DFT results

Q: What does DFT-PBEsol give for a nanosheet of S3SeZr2?
A: The ionization potential (IP) is 6.02 eV.

Q: What does DFT-PBEsol give for a nanosheet of B2NP (-1.6% uniaxial strain along a shortest lattice vector)?
A: The ionization potential (IP) is 4.56 eV.

Task: estimate the DFT-HSE06 result for a nanosheet of yttrium iodide (on the lattice of BiI3).
Answer: ionization potential (IP) 7.40 eV

Task: estimate the DFT-PBE result for a nanosheet of SSbScSeTe (remark: doubtful).
Answer: ionization potential (IP) 6.09 eV

Task: estimate the RPBE result for a nanosheet of Ga3NP2.
Answer: ionization potential (IP) 4.85 eV

Task: estimate the HSE06@PBE result for a sheet of InGaS2 (on the lattice of InGaSe2) (remark: doubtful).
Answer: ionization potential (IP) 6.64 eV

Q: What does DFT-r2SCAN give for a sheet of Hf2TeSeS2 (+0.5% biaxial strain in its plane)?
A: The ionization potential (IP) is 5.88 eV.

Q: What does HSE06@PBE give for a nanosheet of indium monosulfide (on the lattice of InSe)?
A: The ionization potential (IP) is 6.61 eV.